First-principles data

| Crystal | System | Method | Remark | E$_{seg}$ (best site, relative to the matching site in bulk RuAl, negative if bound) [eV] |
|---|---|---|---|---|
| RuAl (CsCl-type) Σ9[1$\bar{1}$0](221) STGB with Al on Ru sites | 1.25 solute atoms per nm² | PBEsol | not checked against measurements | -0.78 |